According to PBEsol on HSE06 geometries, Sn on Zn's site next to a vacancy of Zn in wurtzite ZnO (space group P63mc) (charge +2, spin 1, about Cs symmetry, nucleus: Zn with 4 O at 1.94 to 2.02 Å, 2.02 Å from the atom with the most spin, mean of 2 alike) has a quadrupole coupling constant of ⁶⁷Zn of 9.01 MHz and a local spin population from Voronoi analysis of 0.019 electrons. At the DD-PBE0 on HSE06 geometries level, Se_O in IGZO (InGaZnO4) (space group P2/m) (Ga and Zn ordered in rows, charge +1, spin 1/2, on the O site with 2 Ga and 2 Zn at a mean 2.03 Å, about Cs symmetry, nucleus: Zn with 4 O at 1.90 to 2.03 Å and 1 Se at 2.51 Å, 2.51 Å from the atom with the most spin) (remark: this charge is never the stable one) shows a quadrupole coupling constant of ⁶⁷Zn of -10.1 MHz and a local spin population from Voronoi analysis of 0.045 electrons.